Simulation summary

Y5AgCu2 [I4/mcm], neutral Cu-on-Y antisite (12-fold site), 32-atom cell; HSE06; density of states within about 0.4 eV of the Fermi energy 0.901 states/eV per atom
(100)-oriented Zr$_2$Ni$_2$Sn surface [P4$_2$/mnm, no. 136], film 14.0 angstroms in thickness; vdW-DF; density of states within about 0.2 eV of the Fermi energy 0.719 states/eV per atom
(110)-oriented Fr$_2$Ni$_3$S$_4$ surface [Fmmm, no. 69], film 7.6 angstroms in thickness; HISS; valence band maximum below the vacuum level 3.60 eV
Ti$_2$VMoC$_4$ [R3m, no. 160], titanium-site hafnium (site 1 of 2), substitution level 1/8; HSE06 (remark: doubtful: the cells may differ in a second way, such as a distortion that only some of them made, so their differences needn't come from the stated change); density of states within about 0.4 eV of the Fermi energy 0.231 states/eV per atom
(110)-oriented SrAuBi surface [F$\bar{4}$3m, no. 216], film 12.5 angstroms in thickness; r²SCAN; E$_{vac}$ − E$_{CBM}$ 3.38 eV
Y$_2$Sc$_2$Ge$_2$N [I4/mmm, no. 139], neutral yttrium on the scandium site, supercell of 35 atoms; r2SCAN+SOC; density of states within about 0.4 eV of the Fermi energy 0.601 states/eV per atom
(110)-oriented Hf$_2$FePtSb$_2$ surface [I$\bar{4}$2d, no. 122], film 4.4 angstroms in thickness; GGA-PBEsol; average nearest-neighbor distance 2.483 Å; z$_{max}$ − z$_{min}$ of the slab's atomic positions 2.653 Å; shortest interatomic distance d$_{min}$ 2.303 Å
AgCu$_2$ [C2/m, no. 12]; vdW-DF3-opt2; density of states within about 0.4 eV of the Fermi energy 0.296 states/eV per atom
D022 vanadium trialuminide [I4/mmm, no. 139], aluminum-site magnesium (site 1 of 2), substitution level 1/27; r²SCAN; density of states within about 0.4 eV of the Fermi energy 0.306 states/eV per atom
TiCoNi$_4$Al$_4$ [P1, no. 1], neutral nickel vacancy (next to 6 Al and 2 Ti), 30 atoms per supercell, pure elements as reference; PET-OMat-S (machine-learned potential); defect formation enthalpy ΔH$_f$ 1.28 eV
Ag$_2$TcBr$_6$ [R$\bar{3}$, no. 148], 2D sheet, 1-layer slab; rVV10; E$_{vac}$ − E$_F$ 5.93 eV
Ca$_2$CdSb$_2$ [Pnma, no. 62]; HSE06 (remark: doubtful: it includes the strain energy of another functional's geometry); formation energy from the elements -0.91 eV per atom
Na$_2$AgSbCl$_6$ [R3, no. 146], silver-site magnesium, substitution level 1/4; GGA-PBEsol (remark: doubtful); substitutional energy -1.76 eV
(10$\bar{1}$0)-oriented ZrTa$_2$ surface [P6$_3$/mmc, no. 194], film 14.4 angstroms in thickness; LDA; density of states within about 0.2 eV of the Fermi energy 1.385 states/eV per atom
Ba9In4 [P-1]; r2SCAN+SOC; density of states within about 0.4 eV of the Fermi energy 1.106 states/eV per atom
Zr2TaFe [P4mm]; r²SCAN; density of states within about 0.2 eV of the Fermi energy 0.854 states/eV per atom; ⟨v$_F$⟩ 2.853 10⁵ m/s; spin polarization near the Fermi level -13.22 %; maximum spin magnetic moment on a single atom 1.788 Bohr magnetons
Na3TaS4 [I-42m], (100) surface, 12.3 Å film; HISS; E$_{vac}$ − E$_{CBM}$ 2.95 eV
Zn2Si2PSb2As [C2]; r²SCAN; effective mass of electrons 0.15 m0
TiCo$_2$Al$_5$ [I4/mmm, no. 139]; r²SCAN; cell parameter a 3.880 Å; lattice parameter c 14.37 Å; density 4.617 g/cm3; average nearest-neighbor distance 2.471 Å; average distance from Co to its 12 nearest neighbors 2.546 Å
YCuC [P4$_2$/mmc, no. 131]; LDA+SOC; density of states within about 0.4 eV of the Fermi energy 0.393 states/eV per atom
Hf$_2$CSe [P6$_3$/mmc, no. 194], neutral selenium on the carbon site, 32 atoms per supercell, pure elements as reference; r²SCAN; defect formation enthalpy ΔH$_f$ 2.49 eV
(100)-oriented Ir$_3$Pt surface [I4/mmm, no. 139], film 7.7 angstroms in thickness; GGA-PBEsol; E$_{vac}$ − E$_F$ 5.73 eV
(0001)-oriented CrAl$_3$ surface [P6$_3$/mmc, no. 194], film 9.1 angstroms in thickness; r²SCAN (remark: doubtful); E$_{vac}$ − E$_F$ 4.36 eV
HfTiCoIn [P4mm, no. 99]; PET-OMat-S (machine-learned potential); isotropic shear modulus μ (Hill approximation) 23.98 GPa; E$_{VRH}$ 67.24 GPa; elastic constant C$_{11}$ 160.8 GPa; elastic constant C$_{12}$ 79.43 GPa; elastic constant C$_{13}$ 106.4 GPa; elastic constant C$_{33}$ 125.4 GPa
(0001)-oriented Mg$_4$Zn$_3$ surface [P6$_3$/m, no. 176], film 6.9 angstroms in thickness; optPBE-vdW; E$_{vac}$ − E$_F$ 3.96 eV
HfSbS$_4$, 2D sheet; BEEF-vdW; E$_{vac}$ − E$_F$ 6.15 eV
BaPdTe [Fdd2, no. 43]; r²SCAN; V/N 29.6 A^3/atom
(11$\bar{2}$0)-oriented BaOsF$_6$ surface [R$\bar{3}$, no. 148], film 7.5 angstroms in thickness; HISS (remark: doubtful: it includes the strain energy of another functional's geometry); surface energy σ 0.17 J/m²
Ti3Se [Cmcm], (010) surface, 14.1 Å film; GGA-PBEsol; computed band gap 0.00 eV
ordered Hg$_{0.125}$Zn$_{0.875}$S$_{0.875}$Te$_{0.125}$ [Pm, no. 6]; vdW-DF-cx (remark: doubtful: it includes the strain energy of another functional's geometry); formation energy from the elements -0.69 eV per atom
(001)-oriented scandium sesquiselenide surface [Fddd, no. 70], film 17.1 angstroms in thickness; r²SCAN; surface energy σ 0.49 J/m²
(11$\bar{2}$0)-oriented InSbSnS surface [R3m, no. 160], film 4.8 angstroms in thickness; r²SCAN; surface energy σ 0.29 J/m²